When a B interstitial defect in tetragonal ruthenium dioxide [P42/mnm, tetragonal] (in 1 bar B2H6 + 1 bar H2, provided no compound precipitates) is calculated with PBEsol on rescaled r2SCAN geometries (remark: not checked against measurements; run without spin, though r2SCAN would give the crystal moments; beyond the dilute limit, so only a formal value), the log10 of the equilibrium concentration of dissolved B in atoms per host atom at 100 °C is 26.9, the log10 of the equilibrium concentration of dissolved B in atoms per host atom at 400 °C is 17.0 and the log10 of the equilibrium concentration of dissolved B in atoms per host atom at 800 °C is 12.5.
When a B interstitial defect in hexagonal Ta2AlC [P63/mmc, hexagonal] (kick-out configuration with B on the C site, in equilibrium with 1 bar B2H6 and 1 bar H2, provided no compound precipitates) is calculated with PBEsol on rescaled r2SCAN geometries (remark: not checked against measurements; the lowest interstitial has a host atom off its site, which may take a high barrier to reach; in the undisturbed crystal it would dissolve less, bind to vacancies more strongly and perhaps move faster; beyond the dilute limit, so only a formal value), the log10 of the equilibrium concentration of dissolved B in atoms per host atom at 800 °C is 0.3.